1. Cd2Mg2S3Te (P3m1): DFT (PBEsol) electron effective mass 0.15 electron masses
2. ZrS2, free-standing 2D crystal, strained -1% along both in-plane axes: DFT-LDA theoretical band gap 0.79 eV
3. LuScIn2N4 (Cm): PET-OMAD-S (machine-learned potential) bulk modulus 187 GPa
4. MgGeSi2O7 (C2): DFT (PBE) (remark: without LO-TO splitting) highest zone-center phonon 1040 cm⁻¹
5. HfTi3O8 (Cm), at 5 gigapascals: RPBE theoretical band gap 1.91 eV
6. TaNbAl6 (P4/mmm), biaxially strained by -0.5% in the (001) plane: DFT (PBEsol) lattice constant a 3.807 Å, lattice constant c 8.552 Å, density 5.838 g/cm³, mean distance to the nearest neighbour 2.692 Å, shortest distance from Al to its first shell of neighbours 2.692 Å, longest distance from Al to its first shell of neighbours 2.866 Å
7. KYPt2Bi2 (Pmm2): DFT (PBE) density 9.871 g/cm³, mean distance to the nearest neighbour 2.889 Å, lattice constant a 3.698 Å, lattice constant b 4.956 Å, lattice constant c 8.594 Å, mean distance from the Bi site to its first shell of neighbours 2.752 Å
8. WMoSe4, free-standing 2D crystal, strained -1.6% along both in-plane axes: HSE06@PBE theoretical band gap 2.00 eV
9. NiAuSn8 (C222): DFT (PBE) volume 25.4 Å³ per atom
10. HfNF (F-43m): vdW-DF-C09 Poisson's ratio (Hill average) 0.383, longitudinal speed of sound in a polycrystal 5.161 km/s, transverse speed of sound in a polycrystal 2.251 km/s, elastic Debye temperature 337.5 K
11. IrPd2NiSi4 (Pm): MACE-MPA-0 (machine-learned potential) bulk modulus 162 GPa
12. CaAgZn (C2/m), biaxially strained by -1.5% in the (001) plane: DFT (PBEsol) theoretical band gap 0.00 eV